DFT results

Task: estimate the PET-OMat-S (machine-learned potential) result for hexagonal cobalt germanide Co3Ge2 (11-20) [P-6m2, no. 187] (thickness t = 7.8 Å).
Answer: surface energy 1.38 J/m²

Task: estimate the PET-MAD-S 1.6 (machine-learned potential) result for monoclinic KSbS2 (001) [C2/c, no. 15] (thickness t = 11.9 Å).
Answer: surface energy 0.17 J/m²

Q: What does PW91 give for the (11-20) surface of TiS [P-6m2] (11.2 Å film) (remark: doubtful: it includes the strain energy of another functional's geometry)?
A: The surface energy is 1.73 J/m².

Q: What does PET-MAD-S 1.6 (machine-learned potential) give for rhombohedral NaBiSSe (11-20) [R3m, no. 160] (thickness t = 8.2 Å)?
A: The surface energy is 0.40 J/m².

Q: What does DFT-PBEsol give for tetragonal ordered Ba0.5Sr0.5Si2 (100) [I-4m2, no. 119] (thickness t = 9.0 Å)?
A: The surface energy is 0.83 J/m².

Task: estimate the DFT (LDA) result for the (10-11) surface of PbSb2O6-type SrSb2O6 [P-31m] (10.5 Å film) (remark: doubtful: it includes the strain energy of another functional's geometry).
Answer: surface energy 1.14 J/m²

Task: estimate the PET-MAD-S 1.6 (machine-learned potential) result for the (010) surface of TaNbP2 [Pc] (9.4 Å film).
Answer: surface energy 2.29 J/m²

Q: What does WC give for rhombohedral Cu-Zn compound Cu6Zn (11-20) [R-3m, no. 166] (thickness t = 5.1 Å) (remark: doubtful: it includes the strain energy of another functional's geometry)?
A: The surface energy is 2.16 J/m².

Task: estimate the PET-OMat-S (machine-learned potential) result for orthorhombic Ni-Fe compound Ni3Fe (100) [Pmmn, no. 59] (thickness t = 8.1 Å).
Answer: surface energy 2.06 J/m²

Q: What does DFT-PBEsol give for tetragonal ordered Sc0.5Al0.5N (110) [P4/mmm, no. 123] (thickness t = 8.7 Å) (remark: doubtful: it includes the strain energy of another functional's geometry)?
A: The surface energy is 1.21 J/m².

Q: What does DFT (r2SCAN) give for rhombohedral germanium telluride (11-20) (thickness t = 6.3 Å) (remark: doubtful: it includes the strain energy of another functional's geometry)?
A: The surface energy is 0.37 J/m².

Q: What does DFT (r2SCAN) give for chalcopyrite zinc tin arsenide (110) (thickness t = 8.3 Å)?
A: The surface energy is 0.66 J/m².